DFT results

Formula  Case  Method  Remark  H binding energy with E<sub>F</sub> at the conduction band edge of a-HfO<sub>2</sub> (free-atom reference, positive = bound) [eV]
an O vacancy with added H near the interface of amorphous HfO2 on amorphous Al2O3  0.9 Å into the amorphous Al2O3 from interface 1  DFT-HSE06  one site in one model; includes a wider rearrangement of the stack; not checked against measurements  3.82